Simulation summary

Within r²SCAN, CsGaUO2(PO4)2 (P-1) is found to have a Fröhlich electron-phonon coupling parameter for holes of 13.5 and an average ħω_LO of 42 meV.

Within r2SCAN+rVV10, RbHoSe2 (R-3m) (at 300 K) is found to have a 50% quantile of the κL-weighted phonon frequency distribution for a 100 nm grain size of 58 cm⁻¹ and a 90% quantile of the κL-weighted phonon frequency distribution for a 100 nm grain size of 115 cm⁻¹.